Computed values

Task: estimate the r2SCAN+rVV10 result for Hf<sub>0.5</sub>Zr<sub>0.5</sub>O<sub>2</sub>:Pr (18.8 cat%) in the monoclinic P21/c phase with compensating V_O on 4.69% of sites (fully relaxed, single Hf<sub>13</sub>Zr<sub>13</sub>Pr<sub>6</sub>O<sub>61</sub> SQS) (remark: the monoclinic phase is strongly distorted).
Answer: mean Bader charge of Pr 2.22 e, mean Bader charge of Hf 2.71 e, mean Bader charge of Zr 2.66 e and mean Bader charge of O -1.36 e